Computed values

| compound | symmetry | functional | formation energy from the elements [eV/atom] |
|---|---|---|---|
| GeMo4S8 | F-43m, No. 216 | r2SCAN+rVV10 | -0.8 |